We ran LDA on a (110)-oriented surface of RhVSb (space group F-43m, no. 216) (6.4-Å-thick slab) and found that its DOS within ~0.2 eV of E_F is 0.845 states/eV per atom, its DOS spin polarization near E_F is 60.03 % and its largest on-site spin moment is 1.544 μ_B.

We ran PBEsol+D3(BJ) on the (010) surface of HgZn2Te3 (space group Cc) (6.6 Å film) and found that its ionization energy is 5.2 eV.

We ran PBEsol on a neutral O vacancy in TlWOBr4 (space group C2/m, no. 12) (supercell size: 28 atoms, reference: pure elements) (remark: doubtful: it includes the strain energy of another functional's geometry) and found that its E_f is 5.6 eV.

We ran r2SCAN+SOC on NbTaHf (space group P3m1, no. 156) and found that its DOS within ~0.4 eV of E_F is 1.234 states/eV per atom.